At the PET-OMat-S (machine-learned potential) level, Al₅CoRu₄ in P4/mmm, No. 123 shows a bulk modulus of 189 GPa.
At the GGA-PBEsol level, Al₇P₂As₃Sb₂ in R3m, No. 160 shows a bulk modulus of 69 GPa.
At the PET-OMat-S (machine-learned potential) level, SnY₂Se in R3̄m, No. 166 shows a bulk modulus of 59 GPa.
At the SevenNet-l3i5 (machine-learned potential) level, TiZr₃N in Pm3̄m, No. 221 shows a bulk modulus of 131 GPa.
At the GGA-PBEsol level, In₂Ag₂S₃Se in C2, No. 5 shows a bulk modulus of 60 GPa.
At the GGA-PBEsol level, Ga₇MgSr₂ in C222, No. 21 shows a bulk modulus of 53 GPa.
According to GGA-PBEsol, SrBi2S4 in Cmcm has a bulk modulus of 61 GPa.
According to Stillinger-Weber (force field), Zn₇Se₂S₄Te in Cm, No. 8 has a bulk modulus of 86 GPa.